Simulation summary

| Formula | Space group | Functional | Extinction coefficient k of the film at 365 nm | Film refractive index at 365 nm |
|---|---|---|---|---|
| Nb₃VN₄ | P6̄m2 | r2SCAN, with independent particles | 2.25 | 3.72 |
| Hf₂SnO₂ | I4/mmm | r2SCAN, with independent particles | 2.10 | 3.14 |